DFT results

Si at the Ga position (site 3 of 3) in Y2PdCu3Ga4 (C222) (1 in 12) was studied in r²SCAN, where its lattice constant a equals 5.796 angstrom, its lattice parameter b equals 5.807 angstrom, its c equals 10.12 angstrom, its average nearest-neighbor distance at the 5-coordinate dopant site equals 2.377 angstrom and its change in cell volume per atom equals -0.661 %. Within MACE-MPA-0 (machine-learned potential), a neutral Al-on-Ni antisite defect in ScHf2NiCu2Al3 (Amm2) (36-atom cell, from the pure elements) is found to have a defect formation energy of 1.45 eV. Within r²SCAN, Ba3Mn2CoO9 (R3m) (remark: doubtful: the run may have ended in a false, metastable or unconverged electronic or spin state) is found to have a density of states within about 0.4 eV of the Fermi energy of 0.220 states/eV per atom and a spin polarization near E_F of -91.52 %. Within GGA-PBEsol, a neutral Cl interstitial in ordered Rb0.5Li0.5Cl (P4/nmm) (32-atom cell) is found to have a net spin magnetisation per cell of 1 μ_B and a maximum site-projected spin moment of 0.467 μ_B. Within r²SCAN, Ru2CoCu4Al (R3m) is found to have a lattice constant a of 4.119 angstrom and a c of 20.23 angstrom. Within WC, the neutral Po vacancy (1-fold site) in PoS (P1) (24-atom cell, S-rich) (remark: doubtful: it includes the strain energy of another functional's geometry) is found to have a defect formation energy of 1.23 eV. The (11-20) surface of Ti2GeN (R-3m) (7.5 Å film) was studied in r²SCAN, where its density of states within about 0.2 eV of the Fermi energy equals 0.634 states/eV per atom. Within GGA-PBEsol, LaPtAs (P63/mmc) is found to have a density of states within about 0.4 eV of the Fermi energy of 0.348 states/eV per atom. Within GGA-PBEsol, ordered Cd0.2Hg0.4Zn0.4S (R3m) (remark: doubtful: the gap is so narrow that the bands may be inverted) is found to have an electron effective mass of 0.06 m₀. Within r²SCAN, Zr6C3N (C2) is found to have a formation energy of -1.08 eV per atom. Within r²SCAN, the neutral Ra vacancy in Ra2MgMoO6 (Fm-3m) (30-atom cell) is found to have a computed E_LUMO − E_HOMO of 0.000 eV. The neutral Fr vacancy (4-fold site) in Fr4IrO4 (C2/m) (36-atom cell) was studied in GGA-PBEsol (remark: not the ground state; doubtful: the cell isn't fully relaxed), where its net spin magnetisation per cell equals 5.173 μ_B and its maximum site-projected spin moment equals 1.178 μ_B. Sb at the Se position (next to 4 Zn) in ordered Hg0.25Zn0.75Se0.5Te0.5 (P3m1) (1 in 8) was studied in MACE-MPA-0 (machine-learned potential), where its substitution energy equals 1.63 eV. The (10-10) surface of TiPdAl (P63/mmc) (11.5 Å film) was studied in HSE, where its computed band gap E_g equals 0.00 eV. Within LDA, an isolated sheet of Sr2SnI6 (C2/m) (1 layer) is found to have a directionally averaged hole effective mass (harmonic mean) of 1.284 m₀. The (11-20) surface of BaGaGeH (P3m1) (10.8 Å film) was studied in MACE-MPA-0+D3(BJ) (machine-learned potential), where its surface energy equals 0.86 J m⁻². Within r²SCAN, the (100) surface of Sr2Cu2ZnO2S2 (I4/mmm) (6.0 Å film) is found to have an IP of 3.76 eV. Within MACE-MPA-0 (machine-learned potential), a (100)-oriented surface of Hf3P (I-4) (10.6 Å film) is found to have a surface energy of 1.91 J m⁻². Within HSE, a (100)-oriented surface of RhNiCu2 (I-4m2) (5.5 Å film) is found to have a density of states within about 0.2 eV of the Fermi energy of 0.235 states/eV per atom, a spin polarization near E_F of 9.10 % and a maximum site-projected spin moment of 1.174 μ_B. The neutral Cu vacancy (next to 4 Ag and 8 Cu) in AgCu3 (P4/mmm) (32-atom cell, Cu-rich) was studied in r²SCAN+SOC, where its defect formation energy equals 0.86 eV. Within TASK, a (100)-oriented surface of GeO2 (Pnma) (9.7 Å film) is found to have an IP of 7.21 eV. A thin (001)-oriented layer of NiAu2 (about 13 Å thick, with Pd for the outermost Au) was studied in HSE, where its magnetic moment per atom equals 0.33 Bohr magnetons per atom. Be2CuGaS4 (I-42m) was studied in HSE, where its electron effective mass equals 0.42 m₀. Ir at the Co position in AuCoS2 (P63/mmc) (1 in 8) was studied in PET-OMat-S+D3(BJ) (machine-learned potential), where its substitution energy equals 0.49 eV.